(-111)-oriented monoclinic ZrO2 after surface hydroxylation (4.5 × 10¹⁴ OH/cm² in bridging sites), Zr atom (in C6H18N3Zr; bonded to 3 N, and to 2 O of the surface) of the adsorbed product of the step O-H* + Zr(NMe2)4 → O-Zr(NMe2)3* + HNMe2, coverage = 0.75/nm2
functional: HSE06 ΔSCF on r2SCAN+rVV10 geometries
remark: not checked against measurements; the product may have lower forms; less sure for a transition metal in a compound
core-level Zr 3d5/2 binding-energy shift (relative to Zr bonded to 4 N in gaseous Zr(NMe2)4): 0.04 eV